First-principles data

PBEsol on HSE06 geometries predicts that an O vacancy (charge 0; 2.7 Å into the amorphous SiO2 from the interface; nearest its centre are Si at 1.2 Å, Si at 1.5 Å and O at 2.2 Å) in a stack of 1.5% biaxially compressed SiO2/Si(001) (remark: atoms' shifts narrowly missed their lab check; one small model of the interface) has an initial-state O 1s core-level shift (CLS) in binding energy due to the defect for a single atom at 2.5 Å from its centre (higher in value of 2 inequivalent sites there) of 0.01 eV, a change in initial-state O 1s binding energy caused by the defect at one atom 2.7 Å from its centre of -0.06 eV, a change in initial-state O 1s binding energy caused by the defect at one atom 3.1 Å from its centre of 0.08 eV, a change in initial-state Si 2p binding energy caused by the defect at one atom 3.5 Å from its centre of 0.12 eV, a change in initial-state Si 2p binding energy caused by the defect at one atom 3.6 Å from its centre of 0.05 eV and an initial-state O 1s core-level shift (CLS) in binding energy due to the defect for a single atom at 3.7 Å from its centre (lower in value of 2 inequivalent sites there) of -0.05 eV.